First-principles data

| compound | space group | theory | remark | result |
|---|---|---|---|---|
| CuFeTi3 | Fmmm | r²SCAN | - | volume 15 A^3/atom |
| C3H5AuClN | P21/m | rVV10 | doubtful | electron effective mass m* 2.53 m₀ |
| calcium pyroantimonate | P21 | r²SCAN | doubtful | hole effective mass (harmonic mean over directions) 2.571 m₀ |
| ordered Cd0.25Zn0.75S0.5Se0.5 | Cmm2 | r²SCAN | - | electron effective mass m* 0.15 m₀ |